Calculated properties

According to r²SCAN+rVV10, Cs3NbS4 (space group I-43m) has a volume of 36.2 Å³ per atom.